First-principles data

| Crystal | System | Method | Remark | Result |
|---|---|---|---|---|
| amorphous indium-zinc oxide (1:5 In:Zn) | 11 non-hydroxyl O atoms (those within 4 Å of the defect) at interstitial H (charge -1; as a hydroxyl; nearest metals Zn at 2.0 Å, Zn at 2.3 Å, Zn at 2.5 Å, Zn at 2.5 Å and Zn at 2.8 Å) | r²SCAN | not checked against measurements; a learned potential made the glass; it may ionize in a larger cell; metals trap two of the electrons, and in HSE06 such forms are almost never as stable as charge +1; without the cell's charged background, about 0.2 eV higher per unit of positive charge | initial-state ⟨EB(defect) − EB(no defect)⟩ for the O 1s level of the same atoms 0.01 eV |
| amorphous gallium-zinc oxide (1:1 Ga:Zn) | 10 non-hydroxyl O atoms (those within 4 Å of the defect) at interstitial H (charge +1; as a hydroxyl; nearest metals Zn at 2.4 Å, Zn at 2.4 Å, Zn at 2.4 Å, Zn at 2.7 Å and Ga at 2.7 Å) | r²SCAN | not checked against measurements; a learned potential made the glass; without the cell's charged background, about 0.2 eV higher per unit of positive charge | initial-state ⟨EB(defect) − EB(no defect)⟩ for the O 1s level of the same atoms 0.00 eV |
| amorphous indium gallium zinc oxide with an atomic ratio of In:Ga:Zn = 2:1:3 | 90 O atoms, melt-quench model no. 6, without defects | r²SCAN | not checked against measurements; a learned potential made the glass | initial-state ΔBE(O 1s), avg. of the 3 atoms bonded to 2 Ga + 1 Zn vs. avg. of all O 0.04 eV; initial-state ΔBE(O 1s), avg. of the 3 atoms bonded to 1 Ga + 3 Zn vs. avg. of all O 0.34 eV; initial-state ΔBE(O 1s), avg. of the 5 atoms bonded to 2 In + 1 Ga vs. avg. of all O -0.16 eV; mean deviation of the initial-state 1s binding energy from the all-oxygen average for the 3 oxygen atoms bonded to 2 In, 1 Ga and 1 Zn 0.23 eV; initial-state ΔBE(O 1s), avg. of the 14 atoms bonded to 2 In + 2 Zn vs. avg. of all O 0.02 eV; initial-state ΔBE(O 1s), avg. of the 8 atoms bonded to 3 In + 1 Zn vs. avg. of all O -0.14 eV |